{"formula": "Li₂Mg₂₂N₇F₂₅", "sg": "Amm2, orthorhombic", "xc": "r²SCAN+rVV10", "mean atomic volume [Å³ per atom]": 10.5}
{"formula": "YSc₄SbAs₄", "sg": "I4/m, tetragonal", "xc": "GGA-PBEsol", "mean atomic volume [Å³ per atom]": 21.6}
{"formula": "GdSn₂TaV₈O₂₈", "sg": "P2₁/c, monoclinic", "xc": "r²SCAN", "mean atomic volume [Å³ per atom]": 17.3}
{"formula": "Be₂SnSiSbAs₃", "sg": "P222₁, orthorhombic", "xc": "r²SCAN+rVV10", "magnetic moment [μ_B/atom]": 0.00}
{"formula": "(0001) trigonal platinum dibismuthide surface", "sg": "P31m, trigonal", "xc": "r²SCAN+rVV10", "surface formation energy [J m⁻²]": 0.36}
{"formula": "molybdenum sulfoselenide (MoSeS)", "sg": "P3m1, trigonal", "xc": "r²SCAN", "electronic contribution to the dielectric constant from r2SCAN": 12.50}
{"formula": "Co₂Pt₅Cu₂", "sg": "P3̄m1, trigonal", "xc": "r²SCAN", "compression modulus [GPa]": 228}
{"formula": "(211) BaBeHF₃ surface", "sg": "Pnma, orthorhombic", "xc": "r²SCAN", "surface formation energy [J m⁻²]": 0.51}
{"formula": "Ta3SnC2", "sg": "P63/mmc", "xc": "r²SCAN", "magnetic moment [μ_B/atom]": 0.00}
{"formula": "MAB phase Mo₂AlB₂", "xc": "r²SCAN", "E_form [eV atom⁻¹]": -0.48}
{"formula": "Hf₄AuH₃", "sg": "P4̄m2, tetragonal", "xc": "r²SCAN", "mean atomic volume [Å³ per atom]": 14.1}
{"formula": "Ac₂MgHfTe₆", "sg": "P2₁/c, monoclinic", "xc": "r²SCAN+rVV10", "crystal density [g/cm^3]": 7.31, "formation energy with respect to competing phases [meV/atom]": 17, "E_coh [eV atom⁻¹]": 4.56}
{"formula": "NbNi₈InGa₆", "sg": "Pm3̄m, cubic", "xc": "r²SCAN+rVV10", "calculated electronic band gap [eV]": 0.00}
{"formula": "Cu2TeS3", "sg": "Cc", "xc": "HSE", "calculated smallest direct gap [eV]": 1.83, "calculated Eg (with SOC) [eV]": 1.47}
{"formula": "CrTi₄N₅", "sg": "C2/m, monoclinic", "xc": "r²SCAN", "E_form [eV atom⁻¹]": -1.70}
{"formula": "(103) FePt₂ surface", "sg": "I4/mmm, tetragonal", "xc": "r²SCAN", "E_vac − EF [eV]": 5.15}
{"formula": "scandium oxide hydroxide (ScO(OH))", "sg": "R3̄m, rhombohedral", "xc": "vdW-DF-cx", "E_form [eV atom⁻¹]": -2.65, "observed": "ScO(OH) (orthorhombic): formation enthalpy = -1093.3 kJ/mol (298 K)"}
{"formula": "ordered W₀.₅Mo₀.₅Pt₂", "sg": "Pmmm, orthorhombic", "xc": "r²SCAN", "compression modulus [GPa]": 306}
{"formula": "Zr₂N₂Te", "sg": "C2/c, monoclinic", "xc": "r²SCAN", "rigidity modulus [GPa]": 37, "modulus of elasticity in tension [GPa]": 95}
{"formula": "RbK₂NaMg₆Sn₂O₁₂", "sg": "C2/m, monoclinic", "xc": "r²SCAN", "E_form [eV atom⁻¹]": -2.35}
{"formula": "Ti₂Ta₅W₂Hg₂B₁₆", "sg": "R3̄m, rhombohedral", "xc": "r²SCAN", "magnetic moment [μ_B/atom]": 0.00}
{"formula": "TlIn7P8S32", "sg": "P-4", "xc": "HSE06+D3", "magnetic moment [μ_B/atom]": 0.00}
{"formula": "Pr₅Si₄", "sg": "P6/mmm, hexagonal", "case": "interstitial N atom (Nᵢ)", "xc": "r²SCAN", "remark": "4f moments left out", "interstitial nitrogen binding energy [eV]": 2.52, "ΔV_rel(N_i) [Å^3]": 1.7, "difference in total cell magnetic moment (with minus without one interstitial N atom) [μB]": -2.07}
{"formula": "BaZrSe3", "sg": "Pnma", "case": "(101) surface, against: TiO2", "xc": "r²SCAN+rVV10", "ionisation energy I at the semilocal level [eV]": 5.05, "E_vac − E_CBM (semilocal DFT) [eV]": 4.45}